DFT results

| crystal | method | remark | dielectric film density [g/cm3] | ε_∞ of the gate dielectric |
|---|---|---|---|---|
| film of a-Zr0.6Ba0.4O1.16N0.29 on GaN | r²SCAN | a learned potential made the glass | 4.976 | 4.118 |
| amorphous Y0.6P0.4O1.9 on GaN | r²SCAN | a learned potential made the glass | 3.871 | 2.956 |
| amorphous Hf0.9Ca0.1O1.9 on 4H-SiC | r²SCAN | a learned potential made the glass | 8.513 | 4.005 |
| film of a-Hf0.8Al0.2O1.9 on 4H-SiC | r²SCAN | a learned potential made the glass | 7.823 | 3.777 |
| amorphous MgZnO2 on 4H-SiC | r²SCAN | a learned potential made the glass | 4.159 | 3.483 |
| film of a-La0.8Ta0.2O1.7 on 4H-SiC | r²SCAN | a learned potential made the glass | 6.634 | 4.224 |
| film of a-Zr0.9Mg0.1O1.9 on 4H-SiC | r²SCAN | a learned potential made the glass | 5.199 | 4.479 |
| film of a-Ta0.8Zr0.2O2.4 on Ga2AsP | r²SCAN | a learned potential made the glass; this method failed its lab check | 6.543 | 3.998 |